Simulation summary

formula  space group  functional  remark  harmonic average of the effective mass of holes over crystal directions [m₀]
RbK4CuAs2  R-3m  rSCAN  doubtful  1.119